Within PET-OMat-S (machine-learned potential), RuNi2Cu (P-6m2) (+1% biaxial strain in the (11-20) plane) is found to have a strain energy per atom of 2.331 meV atom⁻¹ and an average of the two in-plane principal stresses (tension taken as positive) of 3.116 GPa.
Within r2SCAN+SOC, GaV6Sb (Pm-3) (lattice fixed to that of V6SnSb) is found to have a calculated bandgap of 0.00 eV.
AlCuNiW (F-43m) was studied in r2SCAN, where its density ρ equals 10.67 g/cm3, its mean nearest-neighbour (NN) spacing equals 2.563 Å, its lattice parameter along the a axis equals 5.919 Å and its mean distance d_avg of the 8 nearest atoms from the W site equals 2.563 Å.
Ti2Mg2SrO7 (Imm2) (-3% strain along [100], no Poisson relaxation) was studied in rigid-ion Morse (force field) (remark: doubtful), where its strain energy per atom equals 7.966 meV atom⁻¹ and its axial stress under uniaxial loading (tensile positive) equals -7.917 GPa.
Within r2SCAN+D3(BJ), ZnSr2O3 (Immm) is found to have an average electron effective mass of 0.36 m₀.
Within PBEsol, ordered In0.6Ga0.4P0.8Sb0.2 (Cm) (+0.75% [100]/[010] shear strain) (remark: without LO-TO splitting) is found to have a highest Γ-point phonon frequency of 353 cm-1.
AgCoMg2 (P4/mmm) was studied in PBEsol, where its bulk modulus B equals 86 GPa.
Within EAM (force field), Ta4Au (Fmmm) (-3% biaxial strain in the (010) plane) (remark: doubtful: it relaxed to a cell whose proportions differ from the given one's by over 8%) is found to have a V/N of 17.6 Å³ per atom.
Within PBEsol, CeSH (P63/mmc) is found to have a magnetic moment of 0.31 μ_B/atom.
Within PBEsol, Ga2Zn2Pt2Sc (R-3m) is found to have a density of states within about 0.2 eV of the Fermi energy of 0.369 states/eV per atom, a Voigt–Reuss–Hill shear modulus of 39.63 GPa, an aggregate Young's modulus Y (VRH) of 108.4 GPa, an elastic stiffness c11 of 238.4 GPa, an elastic stiffness c12 of 137.8 GPa and an elastic stiffness c13 of 71.12 GPa.
PbIrScMg (F-43m) was studied in TASK, where its calculated smallest valence-to-conduction band gap at the same k-point equals 0.396 eV.
Within PBEsol, rhombohedral LaAlO3 (R-3c) (-1.5% biaxial strain in the (0001) plane) is found to have a strain energy per atom of 6.840 meV atom⁻¹ and an average of the two in-plane principal stresses (tension taken as positive) of -6.922 GPa.